Calculated properties

Crystal & Space group & System & Method & Result \\
\hline
LuReSi & Pnma & - & r²SCAN & E$_{form}$ -0.61 eV/atom \\
ZnAlSbTe & No. 160 & - & DD-r2SCANH with spin-orbit coupling & theoretical bandgap 1.95 eV \\
Sr$_{3}$O(O$_{2}$)$_{2}$ & No. 12 & - & r²SCAN & volume 15.1 Å^3/atom \\
Al$_{4}$SnS$_{4}$ & No. 205 & - & r²SCAN & E$_{form}$ -0.95 eV/atom \\
Rb$_{5}$Na$_{7}$Lu$_{4}$F$_{24}$ & No. 3 & - & r²SCAN & volume 15.9 Å^3/atom \\
Ba$_{2}$MgCdTe$_{4}$ & No. 26 & temperature: 300, bands: hse06, carriers: electrons, doping: 19 & r2SCAN's bands fitted to HSE06's (with spin-orbit coupling) & E$_{g}$ used (HSE06+SOC) 1.84 eV \\
CaCu$_{4}$P$_{2}$ & No. 166 & - & HSE & volume 15.1 Å^3/atom \\
Au$_{3}$K$_{2}$RbSb$_{2}$ & R$\bar{3}$m & - & r2SCAN+rVV10 & volume 30.1 Å^3/atom \\